| Compound | Symmetry | Case | Method | DOS within ~0.4 eV of E_F [states/eV per atom] |
|---|---|---|---|---|
| ZrPd9Sb2 | P4/mmm | - | DFT-LDA | 0.476 |
| Sc5CSe4 | I4/m | neutral native scandium interstitial, supercell of 30 atoms | AM05 | 0.484 |
| TaNb2N3 | P21/m | C substituting for N (next to 2 Nb and 4 Ta), 1 in 12 | DFT (PBEsol) | 0.252 |
| Co3NiGe8 | C2 | neutral cobalt-site vacancy (site 3 of 3), supercell of 36 atoms | DFT (PBEsol) | 0.364 |
| HfZr3TiN5 | I4mm | - | BEEF-vdW | 0.385 |
| Sc3HfAl8 | Cm | neutral hafnium antisite on the scandium site (next to 12 Al and 4 Sc), supercell of 36 atoms | HSE06 hybrid DFT | 0.332 |
| ScCu8Sn3 | P3m1 | neutral tin antisite on the copper site (site 2 of 4), supercell of 36 atoms | HSE06 hybrid DFT | 0.286 |
| Hf5TiC3N3 | P3m1 | oxygen at the carbon position (site 1 of 3), 1-in-9 replacement | optPBE-vdW | 0.275 |